First-principles data

According to r²SCAN, interstitial S in Mn3CoSi4 (R3) (remark: with one Si atom pushed out of its site, with the framework broken) has an Eb of one added S atom of -2.91 eV. According to r²SCAN, sulfur in an interstitial position in ErNi2Al3 (#191) (remark: 4f moments left out) has an Eb of one added S atom of 0.76 eV, an effective volume of one added sulfur atom of 13.8 Å³ and a change in total magnetization of the cell upon insertion of one S atom of 0.00 μB. At the r²SCAN level, sulfur in an interstitial position in pentavanadium trisilicide (#140) shows an Eb of one added S atom of -2.15 eV, an effective volume of one added sulfur atom of 14.9 Å³ and a change in total magnetization of the cell upon insertion of one S atom of 0.00 μB. At the r2SCAN+rVV10 level, sulfur in an interstitial position in Hg2Cd2ZnTe5 (#119) shows an Eb of one added S atom of -0.77 eV, an effective volume of one added sulfur atom of 15.7 Å³ and a change in total magnetization of the cell upon insertion of one S atom of 0.00 μB. At the r²SCAN level, sulfur in an interstitial position in Y5Zr3N8 (#166) (remark: with one N atom pushed out of its site, with the framework broken) shows an Eb of one added S atom of -3.16 eV. According to r²SCAN, interstitial S in Ti3MoC3 (Cmcm) (remark: with one C atom pushed out of its site, with the framework broken) has an Eb of one added S atom of 1.03 eV. According to r²SCAN, sulfur in an interstitial position in Zr8C3N2 (#12) has an Eb of one added S atom of 3.20 eV, an effective volume of one added sulfur atom of 10.9 Å³ and a change in total magnetization of the cell upon insertion of one S atom of 0.00 μB. At the r²SCAN level, sulfur in an interstitial position in Mg2Ag5Sn (#55) (remark: sensitive to the k-mesh) shows an Eb of one added S atom of -0.10 eV. At the r²SCAN level, sulfur in an interstitial position in ordered TiGe0.125Si0.875 (#2) shows an Eb of one added S atom of -2.65 eV, an effective volume of one added sulfur atom of 18.5 Å³ and a change in total magnetization of the cell upon insertion of one S atom of 0.00 μB. According to r²SCAN, interstitial S in Hf2B3 (Cmcm) has an Eb of one added S atom of -3.00 eV, an effective volume of one added sulfur atom of 19.3 Å³ and a change in total magnetization of the cell upon insertion of one S atom of 0.00 μB. At the r²SCAN level, interstitial S in Ti7SiN8 (Fm-3m) (remark: with the framework broken) shows an Eb of one added S atom of -5.55 eV. At the r²SCAN level, sulfur in an interstitial position in SrAg9Ga2 (#141) shows an Eb of one added S atom of 0.63 eV, an effective volume of one added sulfur atom of 20.7 Å³ and a change in total magnetization of the cell upon insertion of one S atom of 0.00 μB.